When Sc₂LaN₃ [P3̄m1] is calculated with r2SCAN meta-GGA (remark: without LO-TO splitting), the highest zone-center phonon is 593 cm-1.
When HfMnP [P4/nmm] is calculated with PET-OMat-S (machine-learned potential) (remark: without LO-TO splitting), the highest zone-center phonon is 369 cm-1.
We ran PET-MAD-S 1.6 (machine-learned potential) on CuPt-ordered GaP₀.₅As₀.₅ (+0.75% (0001) biaxial strain) (remark: without LO-TO splitting) and found that its highest zone-center phonon is 341 cm-1.
When Mn₂Ta [P6₃/mmc] (-1.6% (0001) biaxial strain) is calculated with CHGNet 0.3.0 (machine-learned potential) (remark: without LO-TO splitting), the highest zone-center phonon is 250 cm-1.
We ran SevenNet-l3i5 (machine-learned potential) on CuMgF₄ [Cmmm] (remark: without LO-TO splitting) and found that its highest zone-center phonon is 475 cm-1.
We ran rigid-ion Morse (force field) on TiSiO4 [P-6m2] (+2% uniaxial strain along [1-100]) (remark: without LO-TO splitting) and found that its highest zone-center phonon is 1057 cm-1.
We ran PET-OMAD-S (machine-learned potential) on GaIn₄SbAs₄ [I4̄m2] (remark: without LO-TO splitting) and found that its highest zone-center phonon is 232 cm-1.
When Ni₂PdTiGe₄ [Pm] is calculated with MACE-MPA-0 (machine-learned potential) (remark: without LO-TO splitting), the highest zone-center phonon is 259 cm-1.
When delta-WN [P-6m2] (+3% biaxial strain in the (0001) plane, other dimensions held) is calculated with PET-MAD-S 1.6 (machine-learned potential) (remark: without LO-TO splitting), the highest zone-center phonon is 390 cm-1.
We ran PET-OMat-S (machine-learned potential) on ZnVAsO6 [Cm] (remark: without LO-TO splitting) and found that its highest zone-center phonon is 932 cm-1.
When NiClI [R3m] is calculated with DFT-LDA (remark: without LO-TO splitting), the highest zone-center phonon is 232 cm-1.
When 4H-Cu [P63/mmc] is calculated with GFN1-xTB (tight binding) (remark: without LO-TO splitting), the highest zone-center phonon is 149 cm-1.